Computed values

1. ordinary Hf–O bond near the interface between the HfO2 film and the Si(001) surface, 1.7 Å into the amorphous HfO2 from interface 1, the upper (001) face of Si against HfO2, total charge 0, reaction: Hf-O + NH3 → Hf-NH2 + H-O: r2SCAN + transition-state theory with a kT/h prefactor (remark: one path at one site in one model; the bonds that change differ from those named; not checked against measurements) log10 of the ZPE-corrected forward rate constant in s⁻¹ at 125 °C -5.4, log10 of the ZPE-corrected forward rate constant in s⁻¹ at 400 °C 2.3, base-10 logarithm of the reverse rate constant (s⁻¹) including zero-point energy at 125 °C 7.4, base-10 logarithm of the reverse rate constant (s⁻¹) including zero-point energy at 400 °C 9.9
2. clean InAs(001)-β2(2×4), reaction AsH3(g) → AsH2* + H* (dissociative adsorption; AsH2 goes to the In atom and H to the As atom) at a threefold atom at the trench's edge and the dimer atom that it bears (bare In and bare As), 2.96 nm² cell: r2SCAN+rVV10 (remark: this method missed its lab check on barriers) E_a from the adsorbed state 1.01 eV, transition-state energy relative to the separated reactants 0.44 eV, reverse reaction barrier 1.29 eV
3. ZrN (space group Fm-3m), Os on N's site: optB86b-vdW on r2SCAN geometries (remark: not checked against measurements) heat of solution of osmium (references: bulk Os, N2) 8.14 eV
4. V_Al near the interface of coherently strained Al0.25Ga0.75N on GaN(0001), in Al0.25Ga0.75N, 1.6 Å from interface 1 (GaN (0001), Ga face, against Al0.25Ga0.75N), 4 N first neighbours: DFT-HSE06 (remark: one site in one model; this method missed its lab check) thermodynamic charge-state transition energy (0/-1) from the valence band top of GaN 1.43 eV, distance below the GaN CBM of the Fermi level at which charge states 0 and -1 have equal formation energy 1.78 eV, thermodynamic charge-state transition energy (0/-1) from the valence band top of Al0.25Ga0.75N 1.63 eV, distance below the Al0.25Ga0.75N CBM of the Fermi level at which charge states 0 and -1 have equal formation energy 2.08 eV, thermodynamic charge-state transition energy (-1/-2) from the valence band top of GaN 1.79 eV, distance below the GaN CBM of the Fermi level at which charge states -1 and -2 have equal formation energy 1.42 eV
5. amorphous form of In2O3, O atom (bonded to 3 In at 2.06 to 2.18 Å), melt-quench model no. 5, without defects: LAK on r2SCAN geometries (remark: such values missed their lab check; a learned potential made the glass) oxygen-17 quadrupolar coupling C_Q 3.66 MHz
6. bare anatase TiO2(001), etch step *TiF3 + HF(g) → *TiF3-F + H (on 1 OH) (HF splitting its H-F bond; once the site has reacted with 3 HF), 1.28 nm² cell: rev-vdW-DF2//r2SCAN+rVV10 (remark: not checked against measurements; the surface is metastable, as it has a lower form) energy of adsorption before the reaction step (negative if bound) -0.57 eV, ΔE from the separated reactants to the product -0.64 eV
7. pre-reactive complex for the protonolysis reaction Al(CH3)2(OH) + H2O → Al(CH3)(OH)2 + CH4 in the gas phase, multiplicity = 1: ωB97X-D3(BJ) r_H–C (bond formed during the reaction) 2.96 Å, H–C Mayer BO (bond made in the reaction) 0.00
8. amorphous In-Ga-Zn-O (In:Ga:Zn = 2:1:3), O atom (bonded to 1 In, 1 Ga and 2 Zn; 2.24 Å from the defect) at interstitial H (charge -1; as H on metal; nearest metals Zn at 1.6 Å, In at 1.9 Å, Zn at 2.4 Å, Zn at 2.5 Å and Ga at 2.9 Å): HSE06 on r2SCAN geometries (remark: such values missed their lab check; a learned potential made the glass; usually not the lowest form at this charge) oxygen-17 quadrupolar coupling C_Q 1.40 MHz
9. F/a-HfO2 at 6.7 F atoms nm⁻², C atom (bonded to 2 C and O) of intact adsorbed hexafluoroacetylacetone (enol), adsorbed at a surface density of 0.84 × 10¹⁴ per cm²: r2SCAN+rVV10 (remark: one small patch, and a learned potential made the glass; the surface is metastable, as it has a lower form; a bond of the surface opens) minimum bond distance r_min(C–C) 1.33 Å, largest bonded C–C distance 1.52 Å, C–O bond length 1.36 Å, height h above the top non-H atom of the adsorbate-free slab -0.7 Å
10. the reaction RuO3(OH)* → RuO4* + H* on Ru(10-11): harmonic transition-state theory on rev-vdW-DF2 (remark: this method missed its lab check on barriers; a bond is so stretched that an adsorbate may be little more than its pieces; the barrier may be far too high, as the path may not begin at the reactant's lowest pose) log₁₀ of the forward rate constant k_f (s⁻¹) at 200 °C 1.8, log₁₀ of the forward rate constant k_f (s⁻¹) at 300 °C 3.8
11. gaseous YCp2Br, name: bromobis(cyclopentadienyl)yttrium: ωB97M-V//ωB97X-D3(BJ) contribution of yttrium 4d atomic orbitals to the molecular orbital holding the excess electron in the relaxed anion 52 %, contribution of yttrium 5s atomic orbitals to the molecular orbital holding the excess electron in the relaxed anion 22 %, contribution of carbon 2p atomic orbitals to the molecular orbital holding the excess electron in the relaxed anion 13 %, added-electron orbital character not attributable to occupied free-atom shells (geometry-optimized anion) 13 %, r.m.s. radius of the attached electron's orbital in the geometry-optimised anion 2.3 Å
12. thermal Ir ALD process (precursor: 1-ethylcyclopentadienyl-1,3-cyclohexadieneiridium(I), reactants: O2 then H2, substrate: Ir(100)), doses: 10 Pa for 2 s then 100 Pa for 10 s then 100 Pa for 10 s, with 5 s purges, chd: 1,3-cyclohexadiene: a mean-field microkinetic model on optB88-vdW//rev-vdW-DF2 (worse than guessing on published processes) (remark: this model missed its lab check; the model has no sink for the precursor's carbon, so any that stays limits growth; etching; that may be false, as this functional puts deposition too far uphill; the outcome rests on a by-product's vapour pressure, which is very unsure; etching may be this functional's error) net number of Ir atoms deposited per unit area per cycle at 400 °C -0.60 atoms/nm²
13. amorphous indium zinc oxide with an atomic In:Zn ratio of 2:1, Zn atom (bonded to 4 O and 1 H; to 5 O without the defect; 2.14 Å from the defect) at an O vacancy holding one H (charge +1; as H on metal; the missing O was bonded to 2 In and 2 Zn; nearest metals Zn at 2.2 Å, Zn at 2.3 Å, In at 2.3 Å, In at 2.6 Å and In at 3.0 Å): DFT-r2SCAN (remark: not checked against measurements; a learned potential made the glass; without the cell's charged background, about 0.2 eV higher per unit of positive charge; with the core hole its sign may differ) initial-state Zn 1s binding energy relative to the average for zinc in the defect-free film 0.29 eV, defect-induced initial-state shift in the Zn 1s binding energy of the same atom 0.48 eV
14. reaction SiH2Cl2* → SiH2Cl* + Cl* on Ru/Si-terminated CsCl-type RuSi(110) with 6.2 CO per nm² preadsorbed, slab cell with a surface area of 0.97 nm²: rev-vdW-DF2 (remark: this method missed its lab check on clean surfaces' barriers) barrier height from the adsorbed reactant to the transition state 0.94 eV, transition-state energy referenced to the vapor-phase reactant -0.19 eV, ΔE_a,app (covered − clean), with gas-phase reference states 0.56 eV
15. HfZrO4 (space group Pc), Ti on Hf's site, net spin 1 μB at charge +1 and 0 μB at charge 0: HISS (remark: the same atoms are lower as another defect) offset ΔQ of the potential energy curve minima for charge states +1 and 0 3.26 amu^½ Å, largest atom displacement on changing charge state, +1/0 0.22 Å
16. monoclinic (P21/c) Hf0.5Zr0.5O2 with Mg on 3.12% of the cation sites and compensating vacancies on 1.56% of the O sites, clamped to the polar phase's (001) plane at +3% biaxial strain, in its own lowest orientation, one quasi-random Zr16Hf15MgO63 cell: DFT-PBEsol (remark: not checked against measurements) total energy relative to the ferroelectric orthorhombic (Pca2_1) film -116.3 meV per formula unit
17. single oxygen vacancy with an added NH unit near the amorphous Al2O3/amorphous In3GaZn2O8 heterointerface, a-In3GaZn2O8 side of interface 1, d = 0.4 Å: DFT-HSE06 (remark: one site in one model; a metastable level; the glass itself may hold the carrier; its depth differs with its charge; this method missed its lab check) +2/+1 CTL referenced to the VBM of amorphous In3GaZn2O8 2.05 eV
18. a regular Si atom (as a self-trapping site) near the interface of SiO2 on the polar faces of 4H-SiC, 1.4 Å into the amorphous SiO2 from interface 1, the Si face, (0001), of 4H-SiC against SiO2, at a site bonded to 4 O: DFT-HSE06 (remark: one site in one model) net spin magnetic moment in charge state 0 0.00 μ_B
19. aluminium arsenide (space group F-43m), isotropic in-plane tensile strain, (111) orientation, out-of-plane lattice spacing optimized: DFT-r2SCAN (remark: not checked against measurements) theoretical biaxial strength at the first true-stress peak 14.6 GPa, biaxial engineering strain at peak stress 20 %, ideal-strength-to-biaxial-modulus ratio 0.084
20. H adsorbed on clean Nb(110), coverage 26.1 nm⁻², 0.92 nm² slab cell: r2SCAN+rVV10 (remark: from a provisional projection) mean ICOHP per H–Nb bond, added H with 3 Nb neighbours -1.70 eV, mean H-Nb bond order (ICOBI) for added H bonded to 3 Nb 0.25
21. conversion of singlet distorted octahedral [Ti(NH3)(OH)4(H2O)] to singlet trigonal bipyramidal [Ti(NH3)(OH)4] in aqueous solution, atom balance closed with H2O(liq): ωB97M-V/SMD//B3LYP-D4 with no outer waters (remark: not checked against measurements) standard ΔG at 25 °C -12.3 kJ/mol
22. amorphous Ta2O5, reaction Ta-O + CH3OH → Ta-OCH3 + H-O of one molecule with one Ta-O bond, at one 1.9 Å bond picked for a low transition state, with the attacked Ta bonded to 6 O, and the leaving O to 2 Ta at an angle of 130° to the bond, with the molecule beside it, before it reacts: r2SCAN+rVV10 (remark: a learned potential made the glass; other bonds change too) q_Bader(attacked Ta) 2.96 e, Bader charge of the leaving oxygen -1.15 e, net atomic charge of the molecule's O from Bader analysis -1.22 e, net Bader charge on the transferring H 0.65 e
23. O-modified W(110) (4.7 O nm⁻² added to the bare surface), recoil ejection of WO2 from the surface, recoil of 14.04 eV along the outward normal given to the entire WO2 group with the ligands it shares with neighbours, 10 W–W and 4 O–W bonds to the surface, W 1.15 Å beneath the top atom, cell area 0.85 nm², 0 K, one trajectory, leaving fragment counted as the kicked atoms and ligands that stayed on, excluding any that detached: r2SCAN molecular dynamics magnetic moment within the departing fragment's atomic spheres at 15.47 fs 0.00 μ_B, magnetic moment within the departing fragment's atomic spheres at 34.3 fs 0.00 μ_B, magnetic moment within the departing fragment's atomic spheres at 54.7 fs 2.14 μ_B, magnetic moment within the departing fragment's atomic spheres at 75.7 fs 2.96 μ_B, magnetic moment within the departing fragment's atomic spheres at 99.7 fs 2.86 μ_B, magnetic moment within the departing fragment's atomic spheres at 137.82 fs 4.13 μ_B
24. single In adatom at an A step (with a square microfacet) of Re(0001): transition-state theory on RPBE with r2SCAN+rVV10's prefactor (remark: the same calculation in r2SCAN+rVV10 missed its lab check on barriers; the prefactor is assumed, and may be tenfold off) single-path rate of adatom descent at the step via atomic exchange at 25 °C 0.039 s⁻¹, single-path rate of adatom descent at the step via atomic exchange at 100 °C 20 s⁻¹, single-path rate of adatom descent at the step via atomic exchange at 250 °C 24000 s⁻¹, single-path rate of adatom descent at the step via atomic exchange at 400 °C 1.2e+06 s⁻¹
25. Ag atom inserted into amorphous Pd80Si20, inserted into the largest voids, then relaxed, average over sites: DFT-r2SCAN (remark: not checked against measurements; a learned potential made the glass) insertion energy relative to bulk Ag 0.78 eV, E_sol at the saddle point of the easiest hop, referenced to bulk Ag 1.68 eV
26. acetic acid adsorbed on AlN(10-10), with one F on each top Al and one H on each top N, coverage 1.08 per nm², intact: ωB97M-V//r2SCAN+rVV10 (remark: not checked against measurements) ΔE_ads (negative means binding) -0.90 eV
27. gallium monoarsenide, nitrogen at the arsenic position neighboring a gallium-on-arsenic antisite, charge 0, spin 1, about Cs symmetry, nucleus: As with 4 Ga at 2.45 to 2.52 Å, 3.91 Å from the atom with the most spin, mean of 2 alike: DFT-HSE06 (remark: the ground state is unsure) arsenic-75 quadrupolar coupling constant C_Q 26.3 MHz, EFG asymmetry (V_xx − V_yy)/V_zz 0.69, spin density integrated over the atom's Voronoi cell 0.058 electrons, net s-electron spin within the atom's projector augmented-wave sphere 0.002 electrons, PAW-sphere p spin population of the atom 0.029 electrons, d-orbital spin population in the atom's PAW sphere 0.001 electrons
28. Si-doped rocksalt ZnO with Si on 2.08% of cation sites and charge-compensating cation vacancies on 2.08%, fully relaxed, single Zn46SiO48 SQS: DFT (LDA) (remark: the same calculation in r2SCAN+rVV10 missed its lab check) energy relative to the wurtzite phase 177.8 meV per formula unit
29. Pt(CH3)2(CO)2 adsorbed on Si-terminated PtSi(011) (axes b < a < c) precovered with 5.7 I per nm², 1.58 nm² cell: RPBE//rev-vdW-DF2 (remark: the same calculation in rev-vdW-DF2 missed its lab check on clean surfaces; the surface itself rearranges) binding energy to the surface (negative if bound) 0.28 eV
30. InP (space group F-43m), recoiling In atom, bonded to 4 P, 144-atom cell at 0 K, kicked about 3° off [-1-1-1], 68° from pointing at a bonded neighbour, on a line that passes 2.2 Å from the P atom 4.4 Å ahead, one trajectory after a recoil of 10.9 eV: r2SCAN molecular dynamics (remark: may be off, as a trajectory didn't conserve energy well) potential energy relative to the perfect crystal at 75.08 fs 5.95 eV, potential energy relative to the perfect crystal at 110.77 fs 6.75 eV, potential energy relative to the perfect crystal at 168.17 fs 7.69 eV, potential energy relative to the perfect crystal at 251.65 fs 9.15 eV, potential energy relative to the perfect crystal at 371.65 fs 7.18 eV, potential energy relative to the perfect crystal at 559.49 fs 7.16 eV
31. single Cu adatom at a B-type step on Cu(111) with Sb in every other edge site: r2SCAN+rVV10 (remark: this method missed its lab check on barriers; the adatom is metastable, as it's lower once it enters or rearranges the surface; it may sink or react before it hops; the added element's arrangement is assumed) hopping barrier for interlayer transport down the step, measured from the upper-edge site 1.014 eV, saddle-point energy for hopping down the step relative to the terrace-diffusion saddle point 0.920 eV
32. SiH3SiHSiH3 adsorbed on Ni/Si-terminated NiSi(111) precovered with 1.3 iPr-amd per nm², 1.54 nm² cell, iPr-amd: N,N'-diisopropylacetamidinate: rev-vdW-DF2 (remark: this method missed its lab check on clean surfaces; an adsorbed state may be short-lived; the clean surface's cell may differ in width) adsorption energy relative to that on the clean surface (positive = destabilized) 0.23 eV